PBEsol on r²SCAN+rVV10 geometries predicts that a free-standing (100) film of 4 cation layers cut from rutile (P42/mnm) GeO2 (bare) (remark: not checked against measurements) has a surface energy (mean of both faces) of 1.03 J m⁻², an energy difference ΔE relative to the bulk tetragonal rutile (P42/mnm) phase of 408.3 meV per cation and a size of the vacuum-level shift from one face to the other of 0.00 eV.
r²SCAN on r²SCAN+rVV10 geometries gives an unsupported (001) nanosheet comprising 6 cationic layers of t-ZrO2 (P42/nmc) (Miller indices referred to a 3.6 × 3.6 × 5.2 Å cell, under -3% biaxial strain, clean surfaces) (remark: not checked against measurements) a surface energy (mean of both faces, relative to the equally strained crystal) of 1.30 J m⁻², an energy difference ΔE relative to the undeformed monoclinic (P21/c) bulk crystal of 537.5 meV per cation, an energy of the corresponding bulk at the same strain with respect to unstrained monoclinic (P21/c) bulk of 209.7 meV per cation and a size of the vacuum-level shift from one face to the other of 0.00 eV.
r²SCAN+rVV10 gives an isolated slab with 6 metal-atom layers built from bulk ferroelectric Pca21 HfO2 in the (100) orientation (P ∥ c, 1 HF(ads) per face, 25 Å² cell) (remark: not checked against measurements) a surface energy (mean of both faces, relative to the crystal and free HF at 0 K) of 0.31 J m⁻², a relative energy ΔE taking the bulk m-phase (P21/c) and isolated HF at 0 K as zero of 125.2 meV per cation, a relative energy of the parent bulk polymorph, referenced to bulk monoclinic P21/c of 44.8 meV per cation and an energy of adsorption on the initially bare film, per HF (negative when energetically favoured) of -2.650 eV.
LDA on r²SCAN+rVV10 geometries gives a free-standing (011) film of 10 cation layers cut from monoclinic (P21/c) Hf0.5Zr0.5O2 (Hf and Zr in alternate planes, bare) (remark: not checked against measurements) a surface energy (mean of both faces) of 1.76 J m⁻², a relative energy ΔE referenced to monoclinic P21/c bulk of 412.8 meV per cation and a size of the vacuum-level shift from one face to the other of 0.02 eV.
r²SCAN on r²SCAN+rVV10 geometries gives a free-standing (101)-cut membrane of rutile-structured TiO2 (P42/mnm) comprising 6 cationic layers (2×1 cell of area 50 Å², 2 O added to each side in a peroxo configuration) (remark: not checked against measurements) a surface energy (mean of both faces, relative to the crystal and free O2 at 0 K) of 1.44 J m⁻², an adsorption energy per O atom as peroxide, relative to the bare film and O2 (negative if favorable) of 0.311 eV and a size of the vacuum-level shift from one face to the other of 0.00 eV.